Computed values

crystal, symmetry, system, functional, result
N2 O1 Ti6 (10-10) surface, "P-31m, no. 162", 17.8 Å film, r2SCAN, electron work function 3.1 eV
Au1 Ba1 Ge1 In2 (100) surface, "I4mm, no. 107", 9.3 Å film, HSE06, electronic DOS in a window of about ±0.2 eV centered on the Fermi energy 0.568 states/eV per atom
H1 Mn1 Ni1 O3, "Cmc2₁, no. 36", -, r2SCAN, largest on-site spin moment 3.375 μ_B
Ge3 Ni1 Sr1, "I4mm, no. 107", "neutral Sr vacancy, 25-atom cell", HISS, electronic DOS in a window of about ±0.4 eV centered on the Fermi energy 0.288 states/eV per atom